Simulation summary

compound, space group, system, theory, remark, result
beta-silicon nitride, -, "Ag_i, spin state with total moment 1 μB for defect charge 0 and 0 μB for defect charge -1", DFT (r2SCAN), such values missed their lab check, emission bandwidth at 0 K for hole capture by a center of charge -1 0.59 eV
4H-SiC, P63mc, "vacancy of C next to a vacancy of C, on the quasi-cubic site of C and the quasi-cubic site of C, net spin 1 μB at charge -1 and 0 μB at charge -2", DD-r2SCAN, such values missed their lab check, emission bandwidth at 0 K for hole capture by a center of charge -2 0.35 eV
silicon, -, "B_Si-Va_Si complex, spin state with total moment 1 μB for defect charge 0 and 2 μB for defect charge -1", DD-r2SCAN, the spin is unsure; such values missed their lab check, 0 K emission peak width (FWHM) for capture of a CBM electron by the 0 charge state 0.13 eV
monoclinic hafnium oxide, "P2_1/c, monoclinic", "Pd_Hf, spin state with total moment 0 μB for defect charge 0 and 1 μB for defect charge -1", HISS, such values missed their lab check, 0 K emission peak width (FWHM) for capture of a CBM electron by the 0 charge state 0.64 eV
gallium nitride, -, "Li_Ga, spin state with total moment 2 μB for defect charge 0 and 1 μB for defect charge -1", HISS, such values missed their lab check, 0 K emission peak width (FWHM) for capture of a CBM electron by the 0 charge state 0.48 eV